crystal & system & theory & remark & result \\
\hline
amorphous WO$_3$ with 4.1 OH/nm² (model of the native oxide on W) & reaction OH* + Hacac → acac* + H2O (Hacac = acetylacetone (enol)), 1.46 nm² surface unit cell & optB88-vdW//r2SCAN+rVV10 & not checked against measurements; one patch of a glass that a learned potential made; other bonds change too & reaction energy from the separated reactants to the adsorbed products -0.14 eV; overall energy change of reaction from isolated reactants to isolated products 0.44 eV; byproduct desorption energy, E$_{des}$ 0.59 eV \\
AbC AcB structure of the antiparallel (AP) bilayer with HfSe$_2$ above ZrSe$_2$ & site letters run upward, cations lowercase and anions uppercase, layers constrained to equal in-plane lattice constants & HSE06-D3(BJ) on r2SCAN+rVV10 geometries & not checked against measurements & ΔV (top vacuum − bottom vacuum) 74.3 mV \\
(0001) surface of β-Si$_3$N$_4$ terminated by OH (6.0 nm⁻²) and NH (6.0 nm⁻²) & etch step (*N)SiF3 + HF(g) + NH3(g) → *NH + NH3(g) + SiF4(g) (HF breaking the last Si-N back bond, with NH3 as the proton's relay; once the site has reacted with 2 HF), 1.50 nm² supercell & rev-vdW-DF2//r2SCAN+rVV10 & r2SCAN+rVV10 missed its lab check on barriers; a lower adsorbed state, with the proton already passed, may exist; a proton is already shared or passed in the adsorbed state; the surface is metastable, as it has a lower form & activation energy from the adsorbed state 1.24 eV \\
a-InGaZnO (In:Ga:Zn = 1:1:2) & Zn atom (neighbours O at 1.86, 1.94 and 2.24 Å; H at 1.69 Å; nearest metal Ga at 2.77 Å; 1.69 Å from the defect) at an O vacancy holding one H (charge 0; as H on metal; the missing O was bonded to 1 In and 3 Zn; nearest metals Zn at 1.7 Å, In at 1.9 Å, Zn at 2.1 Å, Zn at 2.6 Å and Zn at 3.5 Å) & HSE06 on r2SCAN geometries & a learned potential made the glass; it may ionize in a larger cell; this form is never the stable one in HSE06 & s-channel spin population in the atom's projector augmented-wave sphere -0.004 electrons; n$_p$↑ − n$_p$↓ within the atomic PAW sphere 0.004 electrons; on-site d spin population (PAW sphere) 0.020 electrons \\
the gas-phase dissociative ionization e⁻ + RhH(PF3) → RhH + PF3⁺ + 2 e⁻ & - & CCSD(T)//ωB97X-D3(BJ) & not checked against measurements & E$_{th}$ (thermochemical, 0 K) 13.58 eV \\
amorphous SiO$_2$ with an amorphous HfO$_2$ overlayer & O atom (bonded to 3 Hf at 1.99 to 2.07 Å; 3.7 Å from the defect's centre; 3.3 Å into the amorphous HfO2 from the interface) at an O vacancy (charge 0; 5.5 Å into the amorphous HfO2 from the interface) in a stack & PBEsol ΔSCF on HSE06 geometries & atoms' shifts narrowly missed their lab check; one small model of the interface & O 1s binding energy shift with respect to the same atom without the defect -0.02 eV; ΔE$_B$^initial(O 1s) vs. the same atom without the defect 0.06 eV; final-state (screening) contribution to the O 1s binding energy shift relative to the same atom in the defect-free structure -0.08 eV \\
Ir_6 adsorbed on a 2D h-BN monolayer & without surface reaction & rev-vdW-DF2 & the same calculation in r2SCAN+rVV10 missed its lab check; the flat form isn't level & energy of the heaped or upright form less the flat-lying form -1.91 eV \\
reaction IrCp(CO)2(g) + 1/2 CH3CH(CH3)OH(g) → Ir(s) + CpH(g) + 1/2 CH3C(CH2)OH(g) + 2 CO(g) & - & ωB97M-V with measured sublimation enthalpies & this method missed its lab check & Δ$_r$H(298 K) 1.26 eV \\
HfF$_4$(100) & reaction HfCl* + F* + HCl(g) → HfCl2* + HF(g) at a top Hf atom (originally bonded to 6 F), surface unit cell of 1.52 nm² & RPBE//r2SCAN+rVV10 & not checked against measurements; a state may be metastable & reaction energy of the ligand's uptake 0.61 eV \\
Al-terminated Al$_3$Ti(110) slab with Si substituted at one Al site 5.4 Å below the surface & - & rev-vdW-DF2 & - & height of the silicon atom over the uppermost atoms of the pristine surface -5.38 angstrom; distance of Si from the ideal lattice position 0.02 angstrom; minimum Si–Al interatomic distance 2.67 angstrom; minimum Si–Ti interatomic distance 2.80 angstrom; Bader charge of the silicon atom -1.58 e; max. host atom displacement 0.05 angstrom \\
non-crystalline Ta$_2$O$_5$ confined between the (001) faces of two TiN electrodes & O atom (bonded to 3 Ta at 1.97 to 2.75 Å and 1 Ti at 2.07 Å; 2.1 Å into the amorphous Ta2O5 from the electrode's outer plane) in a stack & LAK ΔSCF on r2SCAN geometries & atoms' shifts narrowly missed their lab check; one small model of the interface; the shift's zero is unsure by a few tenths of an eV & O 1s binding energy shift relative to the average in amorphous Ta$_2$O$_5$ at 3 to 5.5 Å from the metal -0.34 eV \\
hydroxylated α-Al$_2$O$_3$ (0001) facet with bridge-bonded OH at a surface concentration of 15.3/nm² & surface Al atom (bonded to 5 O; 1.4 Å below the adsorbate-free surface's top heavy atom) beside intact adsorbed BBr3, surface coverage 0.73 nm⁻² & HSE06 ΔSCF on r2SCAN+rVV10 geometries & its lab check passed, but had no case like this; a bond of the surface opens & Al 2p3/2 core-level shift with respect to the substrate line 0.47 eV \\
O vacancy with added N near the amorphous Al$_2$O$_3$/amorphous InGaZn$_4$O$_7$ interface & 0.2 angstroms inside the Al$_2$O$_3$ (amorphous) from interface 1 & HISS & one site in one model; not checked against measurements & energy required to remove the N atom to a free neutral atom at fixed defect charge 0 5.08 eV; binding energy of N relative to a free N atom (positive if bound), Fermi level at the CBM of amorphous InGaZn$_4$O$_7$ 6.69 eV \\
polar orthorhombic (Pca21) HfO2 with Bi on 6.25% of the cation sites and compensating vacancies on 1.56% of the O sites & stress-free, one quasi-random Hf30Bi2O63 cell, uniform polarization reversal with the polar and spacer layers swapping roles & HSE06 on r2SCAN+rVV10 geometries & not checked against measurements; may be too low, as this method's own top may lie elsewhere & switching barrier E$_b$ 46.2 meV per formula unit \\
fourth transition state in the aqueous cleavage of the Si-O bond of Si(OH)F2-OSiH3 (a cluster model of SiO2) by water & 3 further explicit waters, in pure water, associative path; at this point: Si-O breaks & ωB97M-V/SMD//B3LYP-D4 & - & Wiberg bond index of the Si–O bond to the leaving group 0.22; IAO atomic charge at the Si centre 2.00 e; IAO charge q(O) of the leaving atom -0.86 e \\
amorphous SiO$_2$ with 4.1×10¹⁴ OH/cm² & reaction O-H* + Si(OH)(OtBu)3 → O-Si(OtBu)3* + H2O (Si(OH)(OtBu)3 = tris(tert-butoxy)(hydroxy)silane), 1.45 nm² slab cell, gas phase at 10 Pa & transition-state theory on ωB97M-V//r2SCAN+rVV10 & r2SCAN+rVV10 missed its lab check on sticking probabilities; one patch of a glass that a learned potential made; the slab has a lower form; with estimated vibrations & lg(k/s⁻¹) for the reaction starting from the adsorbed state, 250 °C -3.4 \\
monolayer SnTe in the SnS structure & biaxial strain ε = +1%, uniform polarization switching, fixed cell & HSE06 on r2SCAN+rVV10 geometries & not checked against measurements; not at this method's own saddle & switching barrier E$_b$ 16.91 meV per 4-atom cell \\
unsupported (011) nanosheet comprising 12 cationic layers of orthorhombic Pca21-HfO$_2$ & polar axis: c, supercell: 1×2, negative-to-positive face transfer: 1 O²⁻ per 74 Å² & r2SCAN+rVV10 & not checked against measurements & average Bader charge per cation in cation layer 1 from the P+ surface 2.58 e; average Bader charge per cation in cation layer 2 from the P+ surface 2.65 e; average Bader charge per cation in cation layer 3 from the P+ surface 2.66 e; average Bader charge per cation in cation layer 4 from the P+ surface 2.66 e; average Bader charge per cation in cation layer 5 from the P+ surface 2.66 e; average Bader charge per cation in cation layer 6 from the P+ surface 2.66 e \\
gas-phase reaction Cr(acac)3 → Cr(acac)2 + acac & acac: acetylacetonato & ωB97M-V//PBE0-D3(BJ) & not checked against measurements & bond dissociation enthalpy at 298 K 315.0 kJ/mol; free energy change ΔG for the reaction at 298 K, 1 bar 247 kJ/mol; free energy change ΔG for the reaction at 500 K, 1 bar 199 kJ/mol; free energy change ΔG for the reaction at 700 K, 1 bar 152 kJ/mol \\
GaAs(110), with one OH on each top Ga and one H on each top As & etch step *Ga + *AsH + HF(g) + HF(g) → *Ga-F + *AsH-H + HF(g) (HF splitting its H-F bond over Ga and AsH, with a second HF as the proton's relay), surface unit cell of 1.35 nm² & transition-state theory on ωB97M-V//r2SCAN+rVV10 & not checked against measurements; the products lie above the transition state; the surface is metastable, as it has a lower form & lg(k/s⁻¹) at 25 °C, reactant already adsorbed -28.5; lg(k/s⁻¹) at 250 °C, reactant already adsorbed -10.6; lg(k/s⁻¹) at 600 °C, reactant already adsorbed -1.0 \\
Si & V$_\text{Si}$–H$_\text{i}$, M$_{tot}$ = 1 μ_B at q = 0, M$_{tot}$ = 2 μ_B at q = -1 & HISS & the spin is unsure; this method missed its lab check & E(0/−1) - E$_{VBM}$ 0.96 eV; E$_{CBM}$ - E(0/−1) 0.46 eV \\
hexafluorobutadiene adsorbed on bare Ru(0001) & molecular adsorption, coverage 0.99 nm⁻² & r2SCAN+rVV10 & - & deformation energy of the surface 0.25 eV; adsorbate distortion energy 4.86 eV; interaction energy of the deformed adsorbate and surface -8.20 eV; adsorption energy contribution from nonlocal vdW correlation -0.75 eV \\
pair of neutral Pd and Pb atoms in vacuum & lowest-energy state found, zero impact parameter, as a function of c.m. collision energy & scalar-relativistic r2SCAN & not checked against measurements; lacks spin-orbit coupling, which matters here & r$_{min}$(E = 1 eV) 1.968 angstrom; r$_{min}$(E = 3 eV) 1.892 angstrom; r$_{min}$(E = 10 eV) 1.737 angstrom; r$_{min}$(E = 30 eV) 1.534 angstrom; r$_{min}$(E = 100 eV) 1.267 angstrom \\
gaseous SnMe3(CH2SiMe3) & name: trimethyl(trimethylsilylmethyl)tin & ωB97X-D3(BJ) & - & energy of zero-point vibrations 6.735 eV \\
threefold-coordinated In atom (two P neighbors, one O neighbor, one dangling bond) near the Al$_2$O$_3$/In-terminated InP(001) interface & 0.5 Å into the InP from interface 1, the upper cation-terminated (001) face of InP against Al2O3, total charge +1, reaction: In-H + H in a bond of the channel → bare In + H2 & HSE06 + transition-state theory with a kT/h prefactor & one path at one site in one model; the bonds that change differ from those named; an end point may not be fully relaxed; not checked against measurements & order of magnitude, log10(k/s⁻¹), of the forward rate with zero-point vibrational energy correction at 125 °C -2.3; order of magnitude, log10(k/s⁻¹), of the forward rate with zero-point vibrational energy correction at 400 °C 4.1; log10 of the backward rate constant in s⁻¹, including ZPE correction, at 125 °C -1.1; log10 of the backward rate constant in s⁻¹, including ZPE correction, at 400 °C 4.8 \\
pair of neutral Zr and Os atoms in vacuum & lowest-energy state found, zero impact parameter, as a function of c.m. collision energy & scalar-relativistic Hartree-Fock & not checked against measurements; lacks spin-orbit coupling, which matters here & r$_{min}$(E = 1 eV) 1.972 angstrom; r$_{min}$(E = 3 eV) 1.798 angstrom; r$_{min}$(E = 10 eV) 1.585 angstrom; r$_{min}$(E = 30 eV) 1.394 angstrom; r$_{min}$(E = 100 eV) 1.164 angstrom \\
gaseous SiCl4 & name: silicon tetrachloride & CCSD(T)//ωB97X-D3(BJ) & not checked against measurements & VDE of the anion 2.76 eV \\
polar orthorhombic (Pca21) ZrO2 with Y on 6.25% of the cation sites and compensating vacancies on 1.56% of the O sites & (111) film at -1% biaxial strain, one quasi-random Zr30Y2O63 cell & r2SCAN+rVV10 & - & mean Bader charge on Y atoms 2.24 e; mean Bader charge on Zr atoms 2.68 e; mean Bader charge on O atoms -1.35 e \\
bare TiN(100) versus amorphous Si3N4 with 4.3 NH2 and 4.3 NH per nm² & initial uptake of (1-ethyl-1,4-cyclohexadiene)(ethylbenzene)ruthenium after the inhibitor butanal (100 Pa; a full layer wherever it stays), precursor at 10 Pa & transition-state theory on r2SCAN+rVV10 (no better than guessing on published processes) & this method missed its lab check on sticking probabilities; first steps on ideal surfaces, not a film's selectivity; one patch of a glass that a learned potential made; the limits are for a further step that takes 1 s or no time; the slab has a lower form; this approach missed its lab check on selectivity; uptake on Si3N4 is rough; uptake on TiN(100) may be too low & lower limit of lg(r_TiN(100)/r_Si$_3$N$_4$) at 150 °C -43.4; log10 of the TiN(100)/Si$_3$N$_4$ uptake rate ratio, upper limit, at 150 °C -41.2 \\
gas-phase ion-pair formation e⁻ + SiF2(NEtMe) → SiF(NEtMe)⁺ + F⁻ + e⁻ & - & r2SCAN-D4//ωB97X-D3(BJ) & not checked against measurements & E$_{th}$ (thermochemical, 0 K) 9.94 eV \\
regular Hf-O bond near the interface of HfO2/nitrided SiO2 on Si(001) & 1.1 Å into the amorphous SiO2 from interface 2, the first interface of SiO2 with HfO2, total charge 0, reaction: Hf-O + H2 → Hf-H + H-O & DFT-r2SCAN & one path at one site in one model; the bonds that change differ from those named; an end point may not be fully relaxed; not checked against measurements & relative energy of the initial state (zero: separated neutral site and H$_2$ gas molecule) 0.08 eV; E$_{TS}$ relative to neutral site + H$_2$(g) 2.58 eV; FS energy referenced to the separated reactants, neutral site and gas-phase H$_2$ 1.81 eV \\
gas-phase reaction Si(CH3)3(NHSi(CH3)3) + SiH3OH → Si(CH3)3(OSiH3) + Si(CH3)3(NH2) & second reactant: a molecular model of a lone silanol, in its smallest model; surface modeled: silica & ωB97M-V//ωB97X-D3(BJ) & not checked against measurements & H(TS) − H(separated reactants) at 298 K on the singlet (S = 0) surface 74.7 kJ/mol \\